With transition-state theory on optB88-vdW//r2SCAN+rVV10, we obtain for the reaction O-H* + Ru(acac)2(CO)2 → O-Ru(acac)(CO)2* + Hacac (Ru(acac)2(CO)2 = bis(acetylacetonato)dicarbonylruthenium) at a full inhibitor layer of (dimethylamino)trimethylsilane (bound by SiMe3(NMe2) + H* → SiC3H9* + C2H7N; 2.8 per nm²), less one molecule per cell, on amorphous SiO₂ with 4.1×10¹⁴ OH/cm² (at a gas pressure of 10 Pa, in a 1.45 nm² simulation cell) (remark: not checked against measurements; crowded by its periodic images; from a constrained structure, not a true saddle; one patch of a glass that a learned potential made; the slab has a lower form; the top may be a constrained point on the way into the layer; with estimated vibrations) a log10 of the net rate per site in s⁻¹, ignoring competing reactions (150 °C) of -6.0, a log10 of the net rate per site in s⁻¹, ignoring competing reactions (250 °C) of -4.6 and a log10 of the net rate per site in s⁻¹, ignoring competing reactions (350 °C) of -3.9.
Calculations on the reaction Ru(EtCp)* + H2 → RuH* + EtCpH on amorphous HfO₂ with adsorbed O-Ru(EtCp)* (OH density 6.7 per nm²) from the reaction of Ru(EtCp)(dmpd) with O-H* that releases dimethylpentadiene (Hdmpd) (supercell area of 1.19 nm²) with r2SCAN+rVV10 (remark: not checked against measurements; one patch of a glass that a learned potential made; the reference surface relaxed to a lower form) yield a reaction energy (from the separated reactants to the separated products) of 3.01 eV and a reaction energy (from the separated reactants to the separated products, with the surface annealed) of 2.57 eV.